## zinc replacing one host atom in the outermost plane of the titanium (0001) surface
rev-vdW-DF2 results
remark: magnetic, but relaxed without spin
Zn height above the topmost atoms of the clean surface: 0.12 angstrom
distance of Zn from the ideal lattice position: 0.12 angstrom
Zn–Ti nearest-neighbour distance: 2.82 angstrom
atoms-in-molecules (AIM) charge of zinc: -0.94 e
max. host atom displacement: 0.10 angstrom